Calculations on Y2HfO5 [Cmcm] with r2SCAN meta-GGA yield a net magnetic moment μ of 0.00 μB/atom.

Calculations on monoclinic N5O2Sc7 [#12] with DFT (PBEsol) yield a net magnetic moment μ of 0.00 μB/atom.

With HSE06+D3, we obtain for orthorhombic CdO3Zn2 [#36] a net magnetic moment μ of 0.00 μB/atom.

With r2SCAN meta-GGA, we obtain for MgBi2O [Pmna] a net magnetic moment μ of 0.00 μB/atom.

Calculations on hexagonal AlLiO5Ta2 [#188] with r2SCAN meta-GGA yield a net magnetic moment μ of 0.00 μB/atom.

Calculations on cubic Ir2LiTa [#225] with r2SCAN meta-GGA yield a net magnetic moment μ of 0.00 μB/atom.

With r2SCAN meta-GGA, we obtain for orthorhombic DyF4Na [#62] (remark: 4f moments left out) a net magnetic moment μ of 0.00 μB/atom.

Calculations on NaLa2Si2SBr [R3m] with DFT (PBEsol) yield a net magnetic moment μ of 0.00 μB/atom.

With HSE06 hybrid DFT, we obtain for CuAu-ordered AlAs2In a net magnetic moment μ of 0.00 μB/atom.

With r2SCAN meta-GGA, we obtain for Sn4O7 [P42/m] a net magnetic moment μ of 0.00 μB/atom.

Calculations on Sc10O6Se9 [P-1] with r2SCAN+rVV10 yield a net magnetic moment μ of 0.00 μB/atom.

Calculations on LaNi2As2 [I4/mmm] with r2SCAN meta-GGA yield a net magnetic moment μ of 0.00 μB/atom.

Calculations on trigonal Ba4Hf7O24PtRa4 [#156] with r2SCAN+rVV10 yield a net magnetic moment μ of 0.00 μB/atom.

With r2SCAN meta-GGA, we obtain for monoclinic Au2CdP8 [#14] a net magnetic moment μ of 0.00 μB/atom.

Calculations on orthorhombic CoO5Pt2Rh [#44] with r2SCAN+U (remark: the magnetic order is undecided) yield a net magnetic moment μ of 0.06 μB/atom.

Calculations on triclinic AgLaP4S12Sn2 [#1] with r2SCAN meta-GGA yield a net magnetic moment μ of 0.00 μB/atom.

Calculations on rhombohedral I2TeY2 [#166] with r2SCAN+rVV10 yield a net magnetic moment μ of 0.00 μB/atom.

Calculations on tetragonal Ba2Pd [#123] with DFT (PBEsol) yield a net magnetic moment μ of 0.00 μB/atom.

With r2SCAN+rVV10, we obtain for orthorhombic LiBF4 (lithium borofluoride) [#63] a net magnetic moment μ of 0.00 μB/atom.

Calculations on cubic Gd3NO3 [#214] with r2SCAN meta-GGA yield a net magnetic moment μ of 0.00 μB/atom.

Calculations on orthorhombic Be2O4Zr [#32] with r2SCAN meta-GGA yield a net magnetic moment μ of 0.00 μB/atom.

With HSEsol, we obtain for HgAl2Te4 [I-4] a net magnetic moment μ of 0.00 μB/atom.

Calculations on tetragonal Cs2NpO4 (dicesium neptunate) [#139] with r2SCAN+U yield a net magnetic moment μ of 0.00 μB/atom.

With r2SCAN meta-GGA, we obtain for trigonal B6C6Na5 [#162] a net magnetic moment μ of 0.00 μB/atom.